DFT results

r2SCAN meta-GGA gives cubic Ir₃TaTi₄ (No. 229) a net magnetic moment μ of 0.0 Bohr magnetons per atom.
DFT (PBEsol) predicts that ScCoSi (Pnma) has a volumetric mass density of 5.16 g/cm^3, a signed distance to the hull of all other phases (positive above) of -67 meV/atom and a DOS at the Fermi level of 0.50 per eV per atom.
r2SCAN meta-GGA gives TiTa2B4 (Immm) a V/N of 10 Å3/atom.
HSE06 hybrid DFT predicts that hexagonal Sn₃SrO₄ (No. 190) has a computed energy band gap of 2.4 eV.
Experiment gives HgGa2Se4 (I-4) a band gap of 1.95 eV (defect chalcopyrite, 298 K). optB86b-vdW gives defect chalcopyrite mercury selenogallate (No. 82) a computed energy band gap of 0.8 eV.
r2SCAN meta-GGA gives the (11-21) surface of CaPd2Cu3 (P6/mmm) a molecular CH₄ adsorption energy (DFT, r2SCAN) of -0.21 eV.
r2SCAN meta-GGA predicts that tetragonal Ga₂TcHf₂(310) surface (No. 127) has a surface energy of 2.2 J m-2.
r2SCAN meta-GGA gives tetragonal Ga₃LiAs₂Te₂(001) surface (No. 115) (remark: may be polar) a surface energy of 0.6 J m-2.